Calculated properties

At the r2SCAN level, Pr2MgNi2 [P4/mbm, #127] (remark: without LO-TO splitting) shows a highest-frequency Γ mode without LO–TO splitting of 217 cm-1.
According to r2SCAN, InNb3O9 [P21, #4] (remark: without LO-TO splitting) has a highest-frequency Γ mode without LO–TO splitting of 958 cm-1.
According to r2SCAN+U, Mg2CoNb2O8 [C2/c] (remark: without LO-TO splitting) has a highest-frequency Γ mode without LO–TO splitting of 857 cm-1.
At the r2SCAN level, Ga2SiSe [I-42d, #122] (remark: without LO-TO splitting) shows a highest-frequency Γ mode without LO–TO splitting of 411 cm-1.
At the r2SCAN+rVV10 level, Na2ZnBr4 [Pnma, #62] (remark: without LO-TO splitting) shows a highest-frequency Γ mode without LO–TO splitting of 234 cm-1.
At the r2SCAN level, Ca3Cu2Zn2P4 [P-3m1] (remark: without LO-TO splitting) shows a highest-frequency Γ mode without LO–TO splitting of 322 cm-1.
According to r2SCAN, SrLaS2F [P4/nmm, #129] (remark: without LO-TO splitting) has a highest-frequency Γ mode without LO–TO splitting of 375 cm-1.
At the r2SCAN level, Sc3GaO [Cmcm, #63] (remark: without LO-TO splitting) shows a highest-frequency Γ mode without LO–TO splitting of 399 cm-1.
According to r2SCAN, CaBi2HfO6 [R3, #146] (remark: without LO-TO splitting) has a highest-frequency Γ mode without LO–TO splitting of 658 cm-1.
According to r2SCAN+rVV10, K3AuO [Pm-3m] (remark: without LO-TO splitting) has a highest-frequency Γ mode without LO–TO splitting of 264 cm-1.
According to r2SCAN, Rb2Be2Si2O7 [Pnn2] (remark: without LO-TO splitting) has a highest-frequency Γ mode without LO–TO splitting of 1167 cm-1.
According to r2SCAN, Sr2Ag(PO4)2 [C2/m, #12] (remark: without LO-TO splitting) has a highest-frequency Γ mode without LO–TO splitting of 1113 cm-1.
According to r2SCAN, TiCuSi [Pnma] (remark: without LO-TO splitting) has a highest-frequency Γ mode without LO–TO splitting of 404 cm-1.
According to PBEsol+U, SrFeIrO5 [P-1, #2] (remark: without LO-TO splitting) has a highest-frequency Γ mode without LO–TO splitting of 750 cm-1.
According to r2SCAN, half-Heusler TaCoSn [F-43m, #216] (remark: without LO-TO splitting) has a highest-frequency Γ mode without LO–TO splitting of 261 cm-1.
At the r2SCAN level, MgZrPt2Sb2 [I-42d] (remark: without LO-TO splitting) shows a highest-frequency Γ mode without LO–TO splitting of 248 cm-1.